First-principles data

Within r2SCAN+rVV10, the neutral Ag vacancy in Ag2CdSiTe2S2 in #5 is found to have a change of the net moment by a vacancy of 0.00 μB. The neutral N vacancy in LiTi3N4 in #65 was studied in r2SCAN, where its change of the net moment by a vacancy equals 0.00 μB. A neutral O vacancy in LuTiTaO6 in P21/c was studied in r2SCAN, where its change of the net moment by a vacancy equals 2 μB. Within r2SCAN+U, the neutral O vacancy in SrCo2(AsO4)2 in #110 is found to have a change of the net moment by a vacancy of 0.00 μB. Within r2SCAN+rVV10, the neutral O vacancy in La2CoGaO6 in #148 is found to have a change of the net moment by a vacancy of 0.00 μB. The neutral Cu vacancy in LaCuTeSe in #14 was studied in r2SCAN+rVV10, where its change of the net moment by a vacancy equals 0.00 μB. Within r2SCAN+rVV10, the neutral Cd vacancy in Cd4Se3S in #31 is found to have a change of the net moment by a vacancy of 0.00 μB. Within r2SCAN, a neutral N vacancy in Sr4GeN4 in P21/c (remark: unsure) is found to have a change of the net moment by a vacancy of 0.00 μB. The neutral O vacancy in orthorhombic perovskite CdSnO3 was studied in r2SCAN, where its change of the net moment by a vacancy equals 0.00 μB. Within r2SCAN, the neutral O vacancy in Y3AlO6 in #36 is found to have a change of the net moment by a vacancy of 0.00 μB. A neutral O vacancy in Pr3GaO6 in Cmc21 was studied in r2SCAN+rVV10 (remark: 4f moments left out), where its change of the net moment by a vacancy equals 0.00 μB. The neutral Hg vacancy in Hg4Se3S in #154 was studied in r2SCAN+rVV10, where its change of the net moment by a vacancy equals 0.00 μB.